Calculated properties

Calculations on cubic CuNi2Sb (Fm-3m) (r2SCAN structure) with r2SCAN (remark: the lattice has imaginary phonons at 295 K in one or more functionals) yield a specific Sharvin conductance, (001) plane of 1.00 ×10¹⁵ S/m², a specific Sharvin conductance, (110) plane of 0.973 ×10¹⁵ S/m² and a specific Sharvin conductance, (111) plane of 0.986 ×10¹⁵ S/m². With r2SCAN+SOC, we obtain for cubic Fe4LaP12 (Im-3) (r2SCAN structure) a specific Sharvin conductance, (001) plane of 0.197 ×10¹⁵ S/m², a specific Sharvin conductance, (110) plane of 0.207 ×10¹⁵ S/m² and a specific Sharvin conductance, (111) plane of 0.215 ×10¹⁵ S/m². With r2SCAN, we obtain for orthorhombic Ga2PdY (Cmcm) (r2SCAN structure, axes a < c < b) a specific Sharvin conductance, (001) plane of 0.449 ×10¹⁵ S/m², a specific Sharvin conductance, (100) plane of 0.510 ×10¹⁵ S/m², a specific Sharvin conductance, (010) plane of 0.429 ×10¹⁵ S/m², a specific Sharvin conductance, (110) plane of 0.497 ×10¹⁵ S/m², a specific Sharvin conductance, (101) plane of 0.502 ×10¹⁵ S/m² and a specific Sharvin conductance, (011) plane of 0.472 ×10¹⁵ S/m². With HSE06, we obtain for Hf3Al3C5 (P63/mmc) (r2SCAN structure) a specific Sharvin conductance, (0001) plane of 0.0321 ×10¹⁵ S/m², a specific Sharvin conductance, (10-10) plane of 0.286 ×10¹⁵ S/m², a specific Sharvin conductance, (11-20) plane of 0.286 ×10¹⁵ S/m² and a specific Sharvin conductance, (10-11) plane of 0.285 ×10¹⁵ S/m². Calculations on CsCl-type CdSc (r2SCAN structure) with r2SCAN yield a specific Sharvin conductance, (001) plane of 0.567 ×10¹⁵ S/m², a specific Sharvin conductance, (110) plane of 0.653 ×10¹⁵ S/m² and a specific Sharvin conductance, (111) plane of 0.679 ×10¹⁵ S/m². With r2SCAN, we obtain for C54 titanium digermanide (with a the shortest axis and c the longest) (remark: not checked against measurements) a specific Sharvin conductance, (001) plane of 0.474 ×10¹⁵ S/m², a specific Sharvin conductance, (100) plane of 0.574 ×10¹⁵ S/m², a specific Sharvin conductance, (010) plane of 0.496 ×10¹⁵ S/m², a specific Sharvin conductance, (110) plane of 0.554 ×10¹⁵ S/m², a specific Sharvin conductance, (101) plane of 0.543 ×10¹⁵ S/m² and a specific Sharvin conductance, (011) plane of 0.526 ×10¹⁵ S/m². Calculations on B19 IrW (Pmma) with r2SCAN (remark: not checked against measurements) yield a specific Sharvin conductance, (111) plane of 1.03 ×10¹⁵ S/m² and an orientation-averaged ballistic conductance per unit area of 0.994 ×10¹⁵ S/m². Calculations on rhombohedral nickel carbide (R-3c) (r2SCAN structure) with r2SCAN yield a specific Sharvin conductance, (0001) plane of 0.755 ×10¹⁵ S/m², a specific Sharvin conductance, (10-10) plane of 0.653 ×10¹⁵ S/m², a specific Sharvin conductance, (11-20) plane of 0.650 ×10¹⁵ S/m² and a specific Sharvin conductance, (10-11) plane of 0.685 ×10¹⁵ S/m². With r2SCAN, we obtain for hcp zinc (remark: not checked against measurements) a specific Sharvin conductance, (0001) plane of 0.836 ×10¹⁵ S/m², a specific Sharvin conductance, (10-10) plane of 0.709 ×10¹⁵ S/m², a specific Sharvin conductance, (11-20) plane of 0.758 ×10¹⁵ S/m², a specific Sharvin conductance, (10-11) plane of 0.766 ×10¹⁵ S/m² and an orientation-averaged ballistic conductance per unit area of 0.794 ×10¹⁵ S/m². With LAK, we obtain for cubic Ga2IrLi (Fm-3m) (remark: not checked against measurements) a specific Sharvin conductance, (001) plane of 0.893 ×10¹⁵ S/m², a specific Sharvin conductance, (110) plane of 0.882 ×10¹⁵ S/m², a specific Sharvin conductance, (111) plane of 0.886 ×10¹⁵ S/m² and an orientation-averaged ballistic conductance per unit area of 0.889 ×10¹⁵ S/m². With r2SCAN+SOC, we obtain for hexagonal Pd5Sr (P6/mmm) (remark: not checked against measurements) a specific Sharvin conductance, (0001) plane of 0.826 ×10¹⁵ S/m², a specific Sharvin conductance, (10-10) plane of 0.566 ×10¹⁵ S/m², a specific Sharvin conductance, (11-20) plane of 0.575 ×10¹⁵ S/m², a specific Sharvin conductance, (10-11) plane of 0.792 ×10¹⁵ S/m² and an orientation-averaged ballistic conductance per unit area of 0.712 ×10¹⁵ S/m². With r2SCAN, we obtain for orthorhombic PtScSi (Pnma) (r2SCAN structure, axes b < a < c) a specific Sharvin conductance, (001) plane of 0.280 ×10¹⁵ S/m², a specific Sharvin conductance, (100) plane of 0.347 ×10¹⁵ S/m², a specific Sharvin conductance, (010) plane of 0.603 ×10¹⁵ S/m², a specific Sharvin conductance, (110) plane of 0.535 ×10¹⁵ S/m², a specific Sharvin conductance, (101) plane of 0.325 ×10¹⁵ S/m² and a specific Sharvin conductance, (011) plane of 0.551 ×10¹⁵ S/m². With HSE06, we obtain for orthorhombic Tl5Ca3 (Cmcm) (r2SCAN structure, axes b < a < c) a specific Sharvin conductance, (001) plane of 0.292 ×10¹⁵ S/m², a specific Sharvin conductance, (100) plane of 0.291 ×10¹⁵ S/m², a specific Sharvin conductance, (010) plane of 0.262 ×10¹⁵ S/m², a specific Sharvin conductance, (110) plane of 0.293 ×10¹⁵ S/m², a specific Sharvin conductance, (101) plane of 0.291 ×10¹⁵ S/m² and a specific Sharvin conductance, (011) plane of 0.286 ×10¹⁵ S/m². With r2SCAN+SOC, we obtain for NiSb2 (Pnnm) (r2SCAN structure, axes c < a < b) a specific Sharvin conductance, (001) plane of 0.514 ×10¹⁵ S/m², a specific Sharvin conductance, (100) plane of 0.455 ×10¹⁵ S/m², a specific Sharvin conductance, (010) plane of 0.442 ×10¹⁵ S/m², a specific Sharvin conductance, (110) plane of 0.462 ×10¹⁵ S/m², a specific Sharvin conductance, (101) plane of 0.521 ×10¹⁵ S/m² and a specific Sharvin conductance, (011) plane of 0.498 ×10¹⁵ S/m². With HSE06, we obtain for tetragonal Sn2Cu2Y (P4/nmm) (r2SCAN structure) a specific Sharvin conductance, (001) plane of 0.355 ×10¹⁵ S/m², a specific Sharvin conductance, (100) plane of 0.499 ×10¹⁵ S/m², a specific Sharvin conductance, (110) plane of 0.477 ×10¹⁵ S/m², a specific Sharvin conductance, (101) plane of 0.495 ×10¹⁵ S/m² and a specific Sharvin conductance, (111) plane of 0.474 ×10¹⁵ S/m². Calculations on Zr2Ni12P7 (P-6) (r2SCAN structure) with r2SCAN+SOC yield a specific Sharvin conductance, (0001) plane of 0.254 ×10¹⁵ S/m², a specific Sharvin conductance, (10-10) plane of 0.139 ×10¹⁵ S/m², a specific Sharvin conductance, (11-20) plane of 0.138 ×10¹⁵ S/m² and a specific Sharvin conductance, (10-11) plane of 0.244 ×10¹⁵ S/m². Calculations on cubic GaPd2Sc (Fm-3m) (r2SCAN structure) with r2SCAN+SOC (remark: the lattice has imaginary phonons at 295 K in one or more functionals) yield a specific Sharvin conductance, (001) plane of 0.710 ×10¹⁵ S/m², a specific Sharvin conductance, (110) plane of 0.783 ×10¹⁵ S/m² and a specific Sharvin conductance, (111) plane of 0.836 ×10¹⁵ S/m². Calculations on orthorhombic Ga2PdLu (Cmcm) (r2SCAN structure, axes a < c < b) with PBEsol yield a specific Sharvin conductance, (001) plane of 0.464 ×10¹⁵ S/m², a specific Sharvin conductance, (100) plane of 0.538 ×10¹⁵ S/m², a specific Sharvin conductance, (010) plane of 0.445 ×10¹⁵ S/m², a specific Sharvin conductance, (110) plane of 0.522 ×10¹⁵ S/m², a specific Sharvin conductance, (101) plane of 0.522 ×10¹⁵ S/m² and a specific Sharvin conductance, (011) plane of 0.483 ×10¹⁵ S/m². Calculations on hexagonal Laves phase Os2Zr (r2SCAN structure) with r2SCAN+SOC yield a specific Sharvin conductance, (0001) plane of 0.458 ×10¹⁵ S/m², a specific Sharvin conductance, (10-10) plane of 0.299 ×10¹⁵ S/m², a specific Sharvin conductance, (11-20) plane of 0.302 ×10¹⁵ S/m² and a specific Sharvin conductance, (10-11) plane of 0.367 ×10¹⁵ S/m². With r2SCAN+SOC, we obtain for tetragonal Sn3PtBa (I4mm) (r2SCAN structure) a specific Sharvin conductance, (001) plane of 0.276 ×10¹⁵ S/m², a specific Sharvin conductance, (100) plane of 0.333 ×10¹⁵ S/m², a specific Sharvin conductance, (110) plane of 0.319 ×10¹⁵ S/m², a specific Sharvin conductance, (101) plane of 0.332 ×10¹⁵ S/m² and a specific Sharvin conductance, (111) plane of 0.321 ×10¹⁵ S/m². Calculations on cubic In3Mg (Pm-3m) with PBEsol (remark: not checked against measurements) yield a specific Sharvin conductance, (001) plane of 0.798 ×10¹⁵ S/m², a specific Sharvin conductance, (110) plane of 0.814 ×10¹⁵ S/m², a specific Sharvin conductance, (111) plane of 0.799 ×10¹⁵ S/m² and an orientation-averaged ballistic conductance per unit area of 0.806 ×10¹⁵ S/m². With HSE06, we obtain for B33 PtZr (r2SCAN structure, axes a < c < b) (remark: the lattice has imaginary phonons at 295 K in one or more functionals) a specific Sharvin conductance, (001) plane of 0.328 ×10¹⁵ S/m², a specific Sharvin conductance, (100) plane of 0.491 ×10¹⁵ S/m², a specific Sharvin conductance, (010) plane of 0.353 ×10¹⁵ S/m², a specific Sharvin conductance, (110) plane of 0.482 ×10¹⁵ S/m², a specific Sharvin conductance, (101) plane of 0.462 ×10¹⁵ S/m² and a specific Sharvin conductance, (011) plane of 0.329 ×10¹⁵ S/m². Calculations on hexagonal ZnYGe (P6_3/mmc) (r2SCAN structure) with HSE06 yield a specific Sharvin conductance, (0001) plane of 0.132 ×10¹⁵ S/m², a specific Sharvin conductance, (10-10) plane of 0.195 ×10¹⁵ S/m², a specific Sharvin conductance, (11-20) plane of 0.194 ×10¹⁵ S/m² and a specific Sharvin conductance, (10-11) plane of 0.195 ×10¹⁵ S/m². Calculations on Ba2Bi3 (Immm) (r2SCAN structure, axes a < b < c) with PBEsol (remark: without dispersion, so weakly bound layers or chains may lie too far apart) yield a specific Sharvin conductance, (001) plane of 0.0786 ×10¹⁵ S/m², a specific Sharvin conductance, (100) plane of 0.214 ×10¹⁵ S/m², a specific Sharvin conductance, (010) plane of 0.449 ×10¹⁵ S/m², a specific Sharvin conductance, (110) plane of 0.310 ×10¹⁵ S/m², a specific Sharvin conductance, (101) plane of 0.201 ×10¹⁵ S/m² and a specific Sharvin conductance, (011) plane of 0.363 ×10¹⁵ S/m². With HSE06, we obtain for BaPt (P63/mmc) (r2SCAN structure) a specific Sharvin conductance, (0001) plane of 0.126 ×10¹⁵ S/m², a specific Sharvin conductance, (10-10) plane of 0.140 ×10¹⁵ S/m², a specific Sharvin conductance, (11-20) plane of 0.140 ×10¹⁵ S/m² and a specific Sharvin conductance, (10-11) plane of 0.144 ×10¹⁵ S/m². With r2SCAN, we obtain for BaTaSe3 (P63/mmc) (r2SCAN structure) (remark: without dispersion, so weakly bound layers or chains may lie too far apart) a specific Sharvin conductance, (0001) plane of 0.209 ×10¹⁵ S/m², a specific Sharvin conductance, (10-10) plane of 0.104 ×10¹⁵ S/m², a specific Sharvin conductance, (11-20) plane of 0.107 ×10¹⁵ S/m² and a specific Sharvin conductance, (10-11) plane of 0.179 ×10¹⁵ S/m². Calculations on CaPtGa (Pnma) (r2SCAN structure, axes b < a < c) with HSE06 yield a specific Sharvin conductance, (111) plane of 0.575 ×10¹⁵ S/m². With PBEsol, we obtain for orthorhombic Pt2LuSi (Pnma) (r2SCAN structure, axes c < b < a) a specific Sharvin conductance, (001) plane of 0.387 ×10¹⁵ S/m², a specific Sharvin conductance, (100) plane of 0.253 ×10¹⁵ S/m², a specific Sharvin conductance, (010) plane of 0.383 ×10¹⁵ S/m², a specific Sharvin conductance, (110) plane of 0.314 ×10¹⁵ S/m², a specific Sharvin conductance, (101) plane of 0.344 ×10¹⁵ S/m² and a specific Sharvin conductance, (011) plane of 0.360 ×10¹⁵ S/m². Calculations on C15 ZrMo2 (Fd-3m) (r2SCAN structure) with LAK yield a specific Sharvin conductance, (001) plane of 0.607 ×10¹⁵ S/m², a specific Sharvin conductance, (110) plane of 0.614 ×10¹⁵ S/m² and a specific Sharvin conductance, (111) plane of 0.600 ×10¹⁵ S/m². With r2SCAN+SOC, we obtain for orthorhombic Sn3Pd (Cmce) (r2SCAN structure, axes b < c < a) a specific Sharvin conductance, (001) plane of 0.350 ×10¹⁵ S/m², a specific Sharvin conductance, (100) plane of 0.374 ×10¹⁵ S/m², a specific Sharvin conductance, (010) plane of 0.381 ×10¹⁵ S/m², a specific Sharvin conductance, (110) plane of 0.400 ×10¹⁵ S/m², a specific Sharvin conductance, (101) plane of 0.371 ×10¹⁵ S/m² and a specific Sharvin conductance, (011) plane of 0.368 ×10¹⁵ S/m². Calculations on NaLi5Sn4 (R3m) (r2SCAN structure) with LAK yield a specific Sharvin conductance, (0001) plane of 0.184 ×10¹⁵ S/m², a specific Sharvin conductance, (10-10) plane of 0.212 ×10¹⁵ S/m², a specific Sharvin conductance, (11-20) plane of 0.214 ×10¹⁵ S/m² and a specific Sharvin conductance, (10-11) plane of 0.209 ×10¹⁵ S/m². With LAK, we obtain for orthorhombic LaLiGe2 (Pnma) (r2SCAN structure, axes b < a < c) a specific Sharvin conductance, (001) plane of 0.120 ×10¹⁵ S/m², a specific Sharvin conductance, (100) plane of 0.134 ×10¹⁵ S/m², a specific Sharvin conductance, (010) plane of 0.201 ×10¹⁵ S/m², a specific Sharvin conductance, (110) plane of 0.193 ×10¹⁵ S/m², a specific Sharvin conductance, (101) plane of 0.129 ×10¹⁵ S/m² and a specific Sharvin conductance, (011) plane of 0.194 ×10¹⁵ S/m².